{"compound": "TiCs2F4Cl2", "space_group": "C2/m, No. 12", "system": "S_Cl center, 1 of 8 replaced", "method": "DFT-HSE06", "computed gap between filled and empty levels [eV]": 2.076, "net spin moment of the cell [μB]": 1, "largest spin moment on one atom [μB]": 0.541}
{"compound": "VNi2Si3", "space_group": "P-4m2", "system": "Nb substituting for V, 1 in 4", "method": "DFT-PBEsol", "density of states within about 0.4 eV of the Fermi level [states/eV per atom]": 0.605}
{"compound": "La2ScIr4Ga3", "space_group": "C222", "system": "Ru substituting for Ir (site 3 of 3), 1 in 12", "method": "DFT-PBEsol", "density of states within about 0.4 eV of the Fermi level [states/eV per atom]": 0.569}
{"compound": "M-YTaO4", "space_group": "C2/c", "system": "K substituting for Y, 1 in 8", "method": "DFT-HSE06", "substitution energy [eV]": 10.95}
{"compound": "SnLaO", "system": "(100) thin film, ca. 10 Å thick, in the ordered crystal's own setting, outermost La sites occupied by Gd", "method": "DFT-r2SCAN", "remark": "doubtful", "density of states within about 0.2 eV of the Fermi level [states/eV per atom]": 0.211}
{"compound": "Sr2AgO2Br", "space_group": "R-3m", "system": "Hg substituting for Ag, 1 in 4", "method": "DFT-r2SCAN", "lattice constant a [Å]": 4.011, "lattice constant c [Å]": 30.34, "mean distance from the doped site to its 2 nearest neighbours [Å]": 2.264, "change in volume per atom [%]": 1.355}
{"compound": "Cu2Ta3", "space_group": "I4/mmm, No. 139", "system": "V_Cu^{0} center, periodic cell with 25 atoms", "method": "DFT-r2SCAN", "density of states within about 0.4 eV of the Fermi level [states/eV per atom]": 0.558}
{"compound": "Zn5Hg3SSe7", "space_group": "Pm, No. 6", "system": "S_i^{0} center, 32-site supercell, all Δμ = 0 relative to the elemental phases", "method": "DFT-HSE06", "remark": "doubtful: it includes the strain energy of another functional's geometry", "defect formation energy [eV]": 1.73}
{"compound": "MnK2H6", "space_group": "Fm-3m, No. 225", "method": "r2SCAN+rVV10", "remark": "doubtful", "hole mass (harmonic mean over directions) [m_e]": 2.901}
{"compound": "MoWTa2P4", "space_group": "P-6m2, No. 187", "method": "DFT (LDA)", "density of states within about 0.2 eV of the Fermi level [states/eV per atom]": 0.459}
{"compound": "(10-10) PtIrTi surface", "space_group": "P63/mmc, No. 194", "system": "film thickness 11.3 Å", "method": "optB88-vdW", "remark": "doubtful: it includes the strain energy of another functional's geometry", "surface energy [J/m2]": 2.27}
{"compound": "Ga2InSb3", "space_group": "Cmc21, No. 36", "method": "TASK", "computed band gap [eV]": 0.44}
{"compound": "BaCdOPo", "space_group": "P63mc", "method": "DFT-PBEsol", "lowest optical phonon at the zone centre (negative if imaginary) [cm⁻¹]": 29.21}
{"compound": "ZnTa2Br5Cl", "space_group": "Cm, No. 8", "method": "DFT (LDA)", "remark": "doubtful: it includes the strain energy of another functional's geometry", "energy of mixing from Ta2ZnBr6 and Ta2ZnCl6 in the C2/m structure [meV/atom]": 15.12}
{"compound": "(110) NbTiZr2N4 surface", "space_group": "P4mm, No. 99", "system": "film thickness 4.4 Å", "method": "DFT-r2SCAN", "work function [eV]": 2.70}
{"compound": "Sn4S4Se3Te", "space_group": "Pm", "system": "neutral S vacancy (site 4 of 4), 24-atom cell", "method": "HSEsol", "density of states within about 0.4 eV of the Fermi level [states/eV per atom]": 0.044}